DFT results

Calculations on a hydroxyl's O at interstitial H (charge +1) in low-density amorphous structure of InGaZnO₄ at 5.53 grams per cubic centimetre with LAK with a full core hole on r²SCAN geometries (remark: such values missed their lab check; a learned potential made the glass; some sites aren't minima in HSE06; some sites include a lasting rearrangement of the glass) yield an O K-edge XANES onset at 0.25 Mb (mean of the 5 sites with 2 In and 1 Zn nearest neighbours, broadened by 1 eV, energy scale aligned to the measured ZnO peak) of 533.33 eV, an O K-edge XAS onset energy averaged over the 3 sites coordinated by 3 In (at a cross section of 0.25 Mb, broadened by 1 eV, aligned to the experimental ZnO peak) of 532.95 eV, an O K-edge XANES onset at 0.25 Mb (mean of the 4 sites with 1 In and 1 Ga nearest neighbours, broadened by 1 eV, energy scale aligned to the measured ZnO peak) of 533.27 eV, a site-averaged O K-edge XANES onset energy (3 sites with 1 In, 1 Ga, and 1 Zn nearest neighbors, 0.25 Mb cross-section criterion, 1 eV broadening, energy scale aligned with the measured ZnO peak) of 533.56 eV, an O K-edge XAS centroid (528–548 eV, 1 eV broadening, calibrated to the measured ZnO peak, averaged over 37 sites) of 539.33 eV and a centroid energy Ec of the O K-edge X-ray absorption spectrum (integration window 528–548 eV, 1 eV broadening, measured ZnO peak as energy calibrant, smallest value for 37 sites) of 538.78 eV.
With LAK ΔSCF on r²SCAN geometries, we obtain for an O atom (neighbours Ga at 1.96 Å (which has 4 O), Ga at 1.96 Å (4 O), In at 2.19 Å (5 O), Zn at 2.21 Å (5 O); 3.25 Å from the defect) at interstitial H (charge -1; as H on metal; nearest metals In at 1.8 Å, In at 3.0 Å, Ga at 3.1 Å, Ga at 3.2 Å and Ga at 3.2 Å) in amorphous oxide with a metal composition of In:Ga:Zn = 1:4:1 (remark: not checked against measurements; a learned potential made the glass; usually not the lowest form at this charge; includes a lasting rearrangement of the glass; without the cell's charged background, about 0.2 eV higher per unit of positive charge) an O 1s chemical shift in binding energy, referenced to the average of all O sites in the defect-free film of 0.17 eV.
Calculations on H₂O + Si(OH)₂(CH₂OH)(OSiH₃) → Si(OH)₃(CH₂OH) + SiH₃(OH) (in water) (non-ionized species at 1 mol·L⁻¹ in pure water, solvent not modeled explicitly) with PBE0-D3(BJ)/SMD//B3LYP-D4 (remark: checked against only a few measurements) yield a ΔG_rxn at 25 °C of 6.2 kJ/mol.
With HSE06-D3(BJ)//r²SCAN+rVV10, we obtain for the etch step CH3F(g) → CH3 (on 1 O) + F (on 2 Ga), with the surface's Ga-O parted (CH3F breaking its C-F bond) on pristine β-Ga₂O₃(010) (lateral cell size: 1.37 nm²) (remark: the surface is metastable, as it has a lower form) a theoretical gap between the highest occupied and lowest unoccupied levels of the thin slab before reaction, including surface states of 3.06 eV, a pre-reaction highest occupied energy level of the slab with respect to vacuum of -7.21 eV, a pre-reaction lowest unoccupied energy level of the slab with respect to vacuum of -4.16 eV, a theoretical thin-slab energy gap at the reaction saddle point, taking surface states into account of 1.80 eV and a theoretical E_gap (thin slab, incl. surface states, products adsorbed) of 3.05 eV.
Calculations on a surface Hf atom (bonded to 4 O, and to 2 O of the adsorbate; 0.8 Å below the adsorbate-free surface's top heavy atom) beside intact adsorbed CoCp(CO)2 on clean (001)-oriented monoclinic HfO₂ surface (0.95 nm⁻² coverage) with r²SCAN on r²SCAN+rVV10 geometries (remark: the surface is metastable, as it has a lower form; a bond of the surface opens) yield a Bader charge on Hf in the ground state of 2.60 e.
With rev-vdW-DF2, we obtain for Zn in place of one N atom 0.8 Å below the N-terminated ε-TaN(10-11) surface (Zn relaxes off the site) (remark: this method missed its lab check on pure metals) a defect formation energy of substitutional Zn at N site, referenced to elemental solid Zn and gaseous NH₃ minus 3/2 H₂ of 1.55 eV and a segregation energy ΔE_seg referenced to a like site 4.8 Å beneath the surface (negative values favour this site) of -5.89 eV.
With HSE06, we obtain for an O vacancy near the interface of SiO2 on the polar faces of 4H-SiC (model 3) (0.6 Å into the amorphous SiO2 from interface 2, the C face, (000-1), of 4H-SiC against SiO2, total charge 0, reaction: Si-C + HF → Si-F + H-C) (remark: one path at one site in one model; an end point may not be fully relaxed; may include a change elsewhere in the stack; not checked against measurements) a ΔEIS vs. neutral site + HF(g) of 0.05 eV, a transition-state energy relative to the isolated neutral site and gas-phase HF of 2.62 eV and an energy change from the isolated neutral site and gaseous HF to the final state of -0.71 eV.
Calculations on the (V(Hf) + P(Si)) complex in hafnon (hafnium orthosilicate) (charge -1, atom: O with 1 O at 1.49 Å and 1 Si at 1.70 Å, 1.9 Å from the defect) with HSE06 ΔSCF on r²SCAN geometries (remark: such values missed their lab check) yield an O 1s core-level shift (CLS) referenced to the ideal bulk crystal of 1.82 eV.
Calculations on the transition state of the gas-phase ligand exchange Pt(acac)2 + SiH2I2 → Pt(acac)I + SiH2IOC(CH3)(CHC(CH3)(O)) (singlet path; acac: acetylacetonate) with ωB97X-D3(BJ) yield a d(Si–O) of the forming bond of 3.10 angstrom and a Mayer bond index for the forming Si-O bond of 0.03.
Calculations on a Ga atom (bonded to 4 O at 1.81 to 1.87 Å) (the highest in coupling of 3 such) in Ga-Zn-O in the amorphous phase (Ga:Zn at. ratio 2:1) (pristine structure from quench run 5) with r2SCAN (remark: such values missed their lab check; a learned potential made the glass) yield a C_Q (e²qQ/h) of ⁷¹Ga of 16.6 MHz and an EFG tensor asymmetry of 0.14.
Calculations on dissociation of adsorbed C₂H₅ into CH₃CH* and H* on Al-terminated Ni₂Al₃(101̄1) with rev-vdW-DF2 (remark: not checked against measurements) yield a reaction energy relative to isolated adsorbed species, without coadsorbate interactions of 0.01 eV.
With r2SCAN, we obtain for F at the Σ11 (332)[11̄0] symmetric tilt grain boundary of fcc Cu (solute coverage of one atom per 1.20 nm²) (remark: not checked against measurements) an E(solute at its most stable site on either fracture surface) − E(solute on a substitutional site in bulk Cu) of -2.76 eV.
Calculations on a loss peak (mostly the bend of OH bonded to Hf and Si) in the infrared difference spectrum (after less before, reacting groups only, field normal to the surface, 20 cm-1 line width) of the step O-HfCl3* + MeNH2 → O-HfCl2(NHMe)* + HCl (earlier: HfCl4 binds at O-H and loses Cl as HCl) on (101)-oriented alpha-cristobalite SiO₂ with 4.9 Q3 Si-OH surface sites per nm² (slab model with a cell area of 1.6 nm²) with r²SCAN+rVV10 (remark: such values missed their lab check in r2SCAN+rVV10; the product may have lower forms) yield a harmonic frequency of 1136 cm-1.
With r²SCAN+rVV10, we obtain for a rearranged form of fluorinated hexagonal La2O3(0001), with F, after replacing 2.5 O per nm² by 2 F each (1.20 nm² cell) (remark: a rebuilt layer, which a real surface needn't reach) an average Bader partial charge on added F with 3-fold La coordination and at least one bonded La more than 0.6 Å above it of -0.81 e and a mean fluorine–lanthanum bond length for added fluorine that is 3-fold coordinated by lanthanum and sits over 0.6 Å below at least one of those atoms of 2.502 angstrom.
With PBEsol on HSE06 geometries, we obtain for the point defect Nb(Zr) in monoclinic zirconium dioxide (charge -1, spin 1, about C1 symmetry, nucleus: Nb with 7 O at 2.11 to 2.28 Å, part of the defect and with the most spin) (remark: transition-metal guests' couplings missed their lab check; the orbital term is left out, and may be large) an anisotropic hyperfine constant b of ⁹³Nb (A∥ = a + 2b) of 23.8 MHz.
Calculations on a Ga atom (bonded to 5 O; 3.68 Å from the defect) at an O vacancy holding one H (charge -1; as H on metal; the missing O was bonded to 3 Ga; nearest metals Ga at 1.8 Å, Ga at 1.8 Å, Ga at 2.0 Å, Ga at 3.3 Å and Ga at 3.6 Å) in In-Ga-O in the amorphous phase (In:Ga at. ratio 1:5) with LAK on r²SCAN geometries (remark: such values missed their lab check; a learned potential made the glass; metals trap two of the electrons, and in HSE06 such forms are almost never as stable as charge +1) yield a C_Q (e²qQ/h) of ⁷¹Ga of -13.5 MHz.
Calculations on the reaction NiCl2* → NiCl* + Cl* on Si-terminated NiSi2(111) precovered with 15.6 Ni per nm² (1.15 nm² cell) with harmonic transition-state theory on rev-vdW-DF2 (remark: this method missed its lab check on clean surfaces' barriers) yield a log10(kf/s⁻¹) at 200 °C of 7.9, a log10(kf/s⁻¹) at 300 °C of 8.7, a log10(kf/s⁻¹) at 400 °C of 9.3, a log10 of the site-normalized backward rate constant in s⁻¹ at unit coverages, 300 °C of 11.4 and a log10 γ at 300 °C, γ = reaction probability per gas-surface collision of 0.0.
Calculations on an O atom (bonded to 2 Ga and 1 Zn at 1.82 to 1.96 Å) in amorphous In-Ga-Zn oxide (In:Ga:Zn = 1:2:1) (defect-free, quenched sample 8) with HSE06 on r²SCAN geometries (remark: such values missed their lab check; a learned potential made the glass) yield a ¹⁷O quadrupolar coupling constant C_Q of 5.90 MHz.
With optB86b-vdW, we obtain for a bilayer of PtSSe (S-Pt-Se from the bottom) in AbC AcB stacking (stacking notation starts at the bottom, capitals mark anions) (remark: not checked against measurements) a change in electrostatic potential from the bottom vacuum to the top vacuum of 1265.5 mV, an in-plane rigid-layer mode frequency of 18.0 cm-1 and a LB mode frequency (rigid-layer approximation) of 28.2 cm-1.
With PBEsol on r²SCAN geometries, we obtain for an O vacancy (2.1 Å into the monoclinic HfO2(001) from the electrode's outer plane; nearest its centre are Hf at 1.8 Å, Ta at 2.2 Å and Hf at 2.2 Å) in a stack of metal-insulator-metal stack (monoclinic HfO₂(001), TaC(001) electrodes) (remark: atoms' shifts narrowly missed their lab check; one small model of the interface; the stack has a lower, rebuilt form; atoms move off their sites) an initial-state shift in the 4f binding energy of one tantalum atom caused by the defect centered 3.5 Å away of 0.02 eV, an initial-state shift in the 4f binding energy of one hafnium atom caused by the defect centered 3.6 Å away of -0.12 eV, an initial-state shift in the 1s binding energy of one oxygen atom caused by the defect centered 3.6 Å away of 0.11 eV, an initial-state shift in the 4f binding energy of one tantalum atom caused by the defect centered 3.8 Å away of 0.01 eV and an initial-state shift in the 1s binding energy of one oxygen atom caused by the defect centered 3.8 Å away of 0.67 eV.
Calculations on an O atom (bonded to 1 In, 1 Ga and 1 Zn; 3.62 Å from the defect) at an O vacancy (charge +2; the missing O was bonded to 2 In and 1 Zn; nearest metals Zn at 2.2 Å, In at 2.3 Å, In at 2.4 Å, Zn at 2.7 Å and In at 3.0 Å) in amorphous oxide with a metal composition of In:Ga:Zn = 3:1:2 with r2SCAN (remark: such values missed their lab check; a learned potential made the glass; includes a lasting rearrangement of the glass) yield a ¹⁷O quadrupolar coupling constant C_Q of 5.20 MHz and an EFG tensor asymmetry of 0.27.
With PBEsol, we obtain for the band of the torsion of NH2 bonded to Ga (mixed with the Ga-N stretch of NH2 bonded to Ga; the 2nd highest in wavenumber of 4 such; one mode per cell) on GaN(0001) with three NH₂ and one NH₃ per four surface Ga atoms (one adsorbate on each) (slab model with a cell area of 1.0 nm²) (remark: the slab has an unscreened polarization field) a harmonic frequency of 512 cm-1.
Calculations on a 6-layer MoS₂ slab with layer sequence AbA, CaC, BcB, CaC, AbA, BcB, listed from the bottom (stacking notation starts at the bottom, capitals mark anions) with optB86b-vdW (remark: not checked against measurements) yield an interlayer spacing between layers 1 and 2 from the bottom (nearest atomic planes) of 3.038 angstrom, an interlayer spacing between layers 2 and 3 from the bottom (nearest atomic planes) of 3.036 angstrom, an interlayer spacing between layers 3 and 4 from the bottom (nearest atomic planes) of 3.036 angstrom, an interlayer spacing between layers 4 and 5 from the bottom (nearest atomic planes) of 3.035 angstrom and an interlayer spacing between layers 5 and 6 from the bottom (nearest atomic planes) of 3.038 angstrom.
With r²SCAN on HSE06 geometries, we obtain for the (Zr(Al) + Sc(Al)) complex in wurtzite aluminum nitride [P6₃mc] (charge 0, spin 1/2, about C1 symmetry, nucleus: Al with 4 N at 1.86 to 1.91 Å, 3.08 Å from the atom with the most spin) (remark: the isotropic part lacks core polarization) a ²⁷Al Fermi contact coupling A_iso of -1.15 MHz and a b(²⁷Al) = (A∥ − A_iso)/2 of 4.12 MHz.